Formula, Symmetry, System, Functional, Result
RhNi₂Cu₂Al₅, Cm, shear strain of +4.5% between the [001] and [010] directions, PET-OMat-S (machine-learned potential), strain energy 5.095 meV atom⁻¹; τ_shear 2.608 GPa
LaYAl₂O₆, R32, ε_biax = +1.2% in the (0001) plane, PET-OMAD-S (machine-learned potential), strain energy 4.241 meV atom⁻¹; ⟨σ_∥⟩ (tension positive) 5.273 GPa
ordered InSb₀.₂₅P₀.₇₅, P4̄3m, ε_biax = +1.5% in the (001) plane, PBEsol, strain energy 2.859 meV atom⁻¹; ⟨σ_∥⟩ (tension positive) 1.114 GPa
MgZn₂O₃, P3̄m1, ε_biax = +1.5% in the (0001) plane, PBEsol, strain energy 4.298 meV atom⁻¹; ⟨σ_∥⟩ (tension positive) 4.915 GPa
Cu₄In₃AlO₈, P2/m, uniaxial [001] strain of +0.5%, PBEsol, strain energy 0.214 meV atom⁻¹; stress along the uniaxial loading direction (positive for tension) 1.194 GPa
ordered CdS₀.₅Se₀.₅, P4̄m2, ε_biax = +1.5% in the (110) plane, MACE-MPA-0 (machine-learned potential), strain energy 1.325 meV atom⁻¹; ⟨σ_∥⟩ (tension positive) 0.496 GPa
ordered In₀.₇₅Ga₀.₂₅, Cmmm, ε_biax = -1.5% in the (100) plane, PET-OMat-S (machine-learned potential), strain energy 1.336 meV atom⁻¹; ⟨σ_∥⟩ (tension positive) -0.541 GPa
ZnSnN₂, R3m, ε_biax = +2.25% in the (112̄0) plane, PBE+D3(BJ), strain energy 10.51 meV atom⁻¹; ⟨σ_∥⟩ (tension positive) 5.253 GPa
Bi₂TiWO₈, C2, uniaxial [010] strain of +1.2%, PET-OMat-S+D3(BJ) (machine-learned potential), strain energy 0.747 meV atom⁻¹; stress along the uniaxial loading direction (positive for tension) 1.502 GPa
ordered LiCl₀.₅Br₀.₅, P3m1, ε_biax = +2% in the (0001) plane, r2SCAN, strain energy 2.021 meV atom⁻¹; ⟨σ_∥⟩ (tension positive) 0.688 GPa
In₈SeS₄Te₃, Cmm2, uniaxial [001] strain of +0.75%, PBEsol, strain energy 0.137 meV atom⁻¹; stress along the uniaxial loading direction (positive for tension) 0.240 GPa
HgZnS2, P3m1, +6.75% shear strain between [1-100] and [11-20], SevenNet-0 (machine-learned potential), strain energy 5.611 meV atom⁻¹; τ_shear 1.131 GPa